interstitial boron at the coincidence interface joining the (110) face of tetragonal MoSi₂ to the nitrogen-terminated (0001) face of TaN in the WC structure, lowest-energy interstitial site, 1 solute per 0.71 nm², 4:9 surface-cell coincidence, twist 0.1°, TaN strain 2.8% and 2.5% by DFT-r2SCAN (remark: not checked against measurements; an idealized interface, with no sites tried inside the TaN) => segregation energy from the MoSi₂ lattice interior, interstitial reference site (negative = stable segregation) -2.65 eV